A surface Hf atom (bonded to 5 O, and to O of the adsorbate; 0.9 Å below the adsorbate-free surface's top heavy atom) beside intact adsorbed EtOH on bare m-HfO2(001) surface (coverage 0.95 per nm²) was studied in HSE06 ΔSCF on r2SCAN+rVV10 geometries (remark: its lab check passed, but had no case like this; the surface is metastable, as it has a lower form; at best metastable, as a reacted form is lower; less sure for a transition metal in a compound), where its ΔE_B(Hf 4f7/2) relative to the substrate line equals 0.13 eV.